First-principles data

Compound & Space group & Theory & Computed band gap [eV] \\
\hline
Cu3CoS4 & No. 121 & hybrid DFT (HSE06) & 0.00 \\